zircon-type O$_4$SiTi | DFT (r2SCAN) | atomic volume 10 Å^3/atom